Calculated properties

rutile cell of 8 TiO2 formula units with substitution of 2 In for Ti and 2 Cl for O, lowest arrangement found, stress-free, space group Imma, the ideal rutile cell's axes a ≤ b
functional: PBEsol
remark: the same calculation in PBEsol on the r2SCAN+rVV10 structure missed its lab check
ion-clamped dielectric constant in the a direction: 6.16
electronic dielectric constant ε_∞ along b: 6.16
optical dielectric constant along the c axis: 6.79

anatase TiO2 with 1 Er for Ti and 1 F for O in 8 formula units, lowest arrangement found, stress-free, space group Cm, the ideal anatase cell's axes a ≤ b
functional: LDA
remark: the same calculation in PBEsol on the r2SCAN+rVV10 structure missed its lab check
ion-clamped dielectric constant in the a direction: 5.80
electronic dielectric constant ε_∞ along b: 6.27
optical dielectric constant along the c axis: 5.68

anatase polymorph of TiO2 with 1 La and 1 Ta incorporated substitutionally at Ti sites for every 8 formula units, lowest in energy of the arrangements tried, cell shape and volume relaxed, space group P1, parent anatase cell axes with a ≤ b
functional: LDA
remark: the same calculation in PBEsol on the r2SCAN+rVV10 structure missed its lab check
ion-clamped dielectric constant in the a direction: 6.16
electronic dielectric constant ε_∞ along b: 6.06
optical dielectric constant along the c axis: 5.59

rutile TiO2 with 2 Ti replaced by Al and 1 oxygen vacancy in a supercell of 16 formula units, lowest-energy config. found, (110) film strained to match MoO2, s.g. C2, ideal rutile axes a ≤ b
functional: PBEsol on r²SCAN+rVV10 geometries
remark: this method missed its lab check; the rutile cell can't hold a distortion that may lower it; for one orientation of the dopants
ion-clamped dielectric constant in the a direction: 5.75
electronic dielectric constant ε_∞ along b: 5.75
optical dielectric constant along the c axis: 7.38

Ruddlesden-Popper Sr2TiO4, (001) film at +1% biaxial strain, space group I4/mmm, the ideal Ruddlesden-Popper cell's axes a ≤ b
functional: PBEsol on r²SCAN+rVV10 geometries
remark: this method missed its lab check
ion-clamped dielectric constant in the a direction: 5.10
electronic dielectric constant ε_∞ along b: 5.10
optical dielectric constant along the c axis: 4.83

rutile TiO2 with 1 Ti replaced by Ge in a supercell of 8 formula units, (001) thin film, -2% in-plane biaxial strain, C2/m structure, parent rutile axes a ≤ b
functional: PBEsol on r²SCAN+rVV10 geometries
remark: this method missed its lab check
ion-clamped dielectric constant in the a direction: 7.11
electronic dielectric constant ε_∞ along b: 7.11
optical dielectric constant along the c axis: 8.15

anatase-type TiO2 containing 2 interstitial Li and 2 Ti-site La for every 8 formula units, lowest-energy configuration found, relaxed to zero stress, space group P-1, parent anatase axes with a ≤ b
functional: LDA
remark: the same calculation in PBEsol on the r2SCAN+rVV10 structure missed its lab check; the anatase cell is partly reconstructed
ion-clamped dielectric constant in the a direction: 6.04
electronic dielectric constant ε_∞ along b: 5.53
optical dielectric constant along the c axis: 5.42

anatase polymorph of TiO2 with 2 Sc and 1 W incorporated substitutionally at Ti sites for every 16 formula units, lowest-energy configuration found, relaxed to zero stress, space group P-4m2, parent anatase axes with a ≤ b
functional: PBEsol on r²SCAN+rVV10 geometries
remark: this method missed its lab check; functionals give different space groups
ion-clamped dielectric constant in the a direction: 6.44
electronic dielectric constant ε_∞ along b: 6.44
optical dielectric constant along the c axis: 5.85